Calculations on Ta7Li6 (space group R-3m) with PET-OMAD-S (machine-learned potential) yield a lowest optical phonon at the zone centre (negative if imaginary) of 51.88 cm⁻¹. Calculations on AlGeTaO₆ (space group P4₂nm, tetragonal) with PBEsol yield a lowest optical phonon at the zone centre (negative if imaginary) of 74.14 cm⁻¹, a mean electronic relative permittivity of 4.698 and a long-wavelength refractive index (mean over directions) of 2.167. Calculations on WMoTl₂CaO₈ (space group R3m, rhombohedral) with PET-OMAD-S (machine-learned potential) yield a lowest optical phonon at the zone centre (negative if imaginary) of 26.05 cm⁻¹. Calculations on Si₂H₆Cl₅SeTa (space group Cmc2₁, orthorhombic) with rVV10 yield a lowest optical phonon at the zone centre (negative if imaginary) of -42.50 cm⁻¹. With SevenNet-l3i5 (machine-learned potential), we obtain for HgPb₂Te₂Cl₂ (space group C2/m, monoclinic) (remark: doubtful: it relaxed to a cell whose proportions differ from the given one's by over 8%) a lowest optical phonon at the zone centre (negative if imaginary) of 16.79 cm⁻¹. Calculations on PtTa₄Ti₅ (space group P4/mmm, tetragonal) with MACE-MPA-0 (machine-learned potential) yield a lowest optical phonon at the zone centre (negative if imaginary) of 37.59 cm⁻¹. With SevenNet-l3i5 (machine-learned potential), we obtain for Sb₂Al₂NAs₃ (space group P4̄m2, tetragonal) a lowest optical phonon at the zone centre (negative if imaginary) of -27.78 cm⁻¹. With SevenNet-l3i5 (machine-learned potential), we obtain for Sc₃MgS (space group Cmcm, orthorhombic) a lowest optical phonon at the zone centre (negative if imaginary) of 67.56 cm⁻¹.